alpha-quartz silicon(IV) oxide in P3221, F atom occupying an O lattice site, total magnetic moment 0 μB for q = +1 and 1 μB for q = 0; DD-r2SCAN (remark: one charge is never the lowest (negative U); one vibration describes it poorly; from an extrapolated curve; such values missed their lab check); S (q = 0, from the q = +1 geometry): 92
hexagonal lanthanum sesquioxide in P-3m1, vacancy on the La sublattice, total magnetic moment 0 μB for q = -1 and 1 μB for q = -2, metastable configuration at q = -2; HISS (remark: a lower electronic state was found; one charge is never the lowest (negative U); one vibration describes it poorly; such values missed their lab check); S (q = -1, from the q = -2 geometry): 51; effective vibrational energy ħΩ of the charge -1 state along the -1/-2 configuration coordinate: 65 meV; S (q = -2, from the q = -1 geometry): 140; effective vibrational energy ħΩ of the charge -2 state along the -1/-2 configuration coordinate: 23 meV
elemental silicon (Si), Fe at an interstitial site paired with H at an interstitial site, total magnetic moment 2 μB for q = +1 and 3 μB for q = 0, metastable configuration at q = 0; DD-r2SCAN (remark: one vibration describes it poorly; from an extrapolated curve; such values missed their lab check); S (q = 0, from the q = +1 geometry): 12
beta-Si3N4 in P63/m, vacancy of N next to a vacancy of Si, on the N site with 3 Si neighbours at a mean 1.74 Å, net spin 0 μB at charge -1 and 1 μB at charge -2, in a metastable form at charge -2; HISS (remark: a lower electronic state was found; one charge is never the lowest (negative U); one vibration describes it poorly; such values missed their lab check); S (q = -1, from the q = -2 geometry): 30; effective vibrational energy ħΩ of the charge -1 state along the -1/-2 configuration coordinate: 98 meV; S (q = -2, from the q = -1 geometry): 100; effective vibrational energy ħΩ of the charge -2 state along the -1/-2 configuration coordinate: 32 meV
monoclinic HfO2 in P21/c, interstitial H next to interstitial H, net spin 1 μB at charge -1 and 0 μB at charge -2, in a metastable form at charge -2; r2SCAN (remark: one charge is never the lowest (negative U); the pair isn't bound at some charges; one vibration describes it poorly; such values missed their lab check); S (q = -1, from the q = -2 geometry): 21; effective vibrational energy ħΩ of the charge -1 state along the -1/-2 configuration coordinate: 117 meV; S (q = -2, from the q = -1 geometry): 46; effective vibrational energy ħΩ of the charge -2 state along the -1/-2 configuration coordinate: 39 meV
monoclinic zirconium(IV) oxide in P21/c, S atom occupying an O lattice site, at the O site with 3 Zr neighbors (average distance 2.09 Å), spin moment 0 μB in the +4 charge state and 1 μB in the +3 charge state; HSE06 (remark: it has rearranged away from the named sites; one charge is never the lowest (negative U); one vibration describes it poorly; such values missed their lab check); S (q = +4, from the q = +3 geometry): 40; effective vibrational energy ħΩ of the charge +4 state along the +4/+3 configuration coordinate: 68 meV; S (q = +3, from the q = +4 geometry): 63; effective vibrational energy ħΩ of the charge +3 state along the +4/+3 configuration coordinate: 23 meV; photoluminescence linewidth at 0 K for recombination of a conduction-band electron with the defect in charge state +4: 0.45 eV
ordered Hf0.5Zr0.5O2 in Pc, Pt atom occupying a Hf lattice site, total magnetic moment 1 μB for q = -1 and 0 μB for q = -2, metastable configuration at q = -2; HISS (remark: one vibration describes it poorly; such values missed their lab check); S (q = -1, from the q = -2 geometry): 44; effective vibrational energy ħΩ of the charge -1 state along the -1/-2 configuration coordinate: 31 meV; S (q = -2, from the q = -1 geometry): 46; effective vibrational energy ħΩ of the charge -2 state along the -1/-2 configuration coordinate: 30 meV; photoluminescence linewidth at 0 K for recombination of a conduction-band electron with the defect in charge state -1: 0.54 eV
gallium mononitride (GaN), Ge atom occupying a N lattice site, total magnetic moment 1 μB for q = +4 and 2 μB for q = +3, metastable configuration at q = +4; r2SCAN (remark: it has rearranged away from the named sites; one charge is never the lowest (negative U); the same atoms are lower as another defect; the spin is unsure; a lower electronic state was found; one vibration describes it poorly; one charge would lose its carrier to a band; such values missed their lab check); S (q = +4, from the q = +3 geometry): 26; effective vibrational energy ħΩ of the charge +4 state along the +4/+3 configuration coordinate: 18 meV; S (q = +3, from the q = +4 geometry): 78; effective vibrational energy ħΩ of the charge +3 state along the +4/+3 configuration coordinate: 22 meV; photoluminescence linewidth at 0 K for recombination of a conduction-band electron with the defect in charge state +4: 0.39 eV
β-gallium sesquioxide, C atom occupying an O lattice site, at the O site with 3 Ga neighbors (average distance 1.87 Å), spin moment 1 μB in the +5 charge state and 0 μB in the +4 charge state; HSE06 (remark: it has rearranged away from the named sites; the same atoms are lower as another defect; an unsure charge correction; one vibration describes it poorly; such values missed their lab check); S (q = +5, from the q = +4 geometry): 56; effective vibrational energy ħΩ of the charge +5 state along the +5/+4 configuration coordinate: 20 meV; S (q = +4, from the q = +5 geometry): 86; effective vibrational energy ħΩ of the charge +4 state along the +5/+4 configuration coordinate: 24 meV; photoluminescence linewidth at 0 K for recombination of a conduction-band electron with the defect in charge state +5: 0.38 eV
corundum (aluminum(III) oxide), Ir at an interstitial site, total magnetic moment 0 μB for q = -1 and 1 μB for q = -2; HISS (remark: the same atoms are lower as another defect; one vibration describes it poorly; from an extrapolated curve; such values missed their lab check); S (q = -2, from the q = -1 geometry): 88
hafnium(IV) silicate (HfSiO4) in I41/amd, H at an interstitial site, total magnetic moment 0 μB for q = +1 and 1 μB for q = 0; DD-r2SCAN (remark: one charge is never the lowest (negative U); one vibration describes it poorly; such values missed their lab check); S (q = +1, from the q = 0 geometry): 48; effective vibrational energy ħΩ of the charge +1 state along the +1/0 configuration coordinate: 100 meV; S (q = 0, from the q = +1 geometry): 28; effective vibrational energy ħΩ of the charge 0 state along the +1/0 configuration coordinate: 44 meV; 0 K emission peak width (FWHM) for capture of a VBM hole by the 0 charge state: 0.71 eV
4H-carborundum, H at an interstitial site, total magnetic moment 0 μB for q = +1 and 1 μB for q = 0; HSE06 (remark: one charge is never the lowest (negative U); one vibration describes it poorly; from an extrapolated curve; such values missed their lab check); S (q = 0, from the q = +1 geometry): 18